Cr<sub>2</sub>SiO<sub>4</sub> (Fddd, no. 70) by r²SCAN => TDDFT absorption depth at 30.4 nm 20.4 nm, TDDFT absorption depth at 58.4 nm 6.5 nm, TD-DFT reflectivity R at λ = 30.4 nm 0.58 %, TD-DFT reflectivity R at λ = 58.4 nm 13.2 %
U3Ru4P4 (Immm) by r²SCAN => TDDFT absorption depth at 30.4 nm 17.5 nm, TDDFT absorption depth at 58.4 nm 7.4 nm, TD-DFT reflectivity R at λ = 30.4 nm 1.61 %, TD-DFT reflectivity R at λ = 58.4 nm 17.5 %
Cu<sub>2</sub>InBS<sub>4</sub> (I-4, no. 82) by r²SCAN => TDDFT absorption depth at 30.4 nm 43.5 nm, TDDFT absorption depth at 58.4 nm 13.2 nm, TD-DFT reflectivity R at λ = 30.4 nm 0.27 %, TD-DFT reflectivity R at λ = 58.4 nm 9.3 %
ScCo (Pm-3m, no. 221) by r²SCAN => TDDFT absorption depth at 30.4 nm 9.0 nm, TDDFT absorption depth at 58.4 nm 15.7 nm, TD-DFT reflectivity R at λ = 30.4 nm 2.29 %, TD-DFT reflectivity R at λ = 58.4 nm 3.6 %